compound; case; functional; remark; transition-state energy relative to the initial state, excluding zero-point energy [eV]
N diffusion from below toward the Si-terminated (111) facet of C54 TiSi2; axes a < b < c, 1.5 N atoms/nm², from its most stable site 2.15 to 4.3 Å deep to that up to 2.15 Å deep; rev-vdW-DF2; "not checked against measurements; the clean surface is partly reconstructed; not the effective barrier, as the route passes a lower minimum that would trap the atom"; 0.43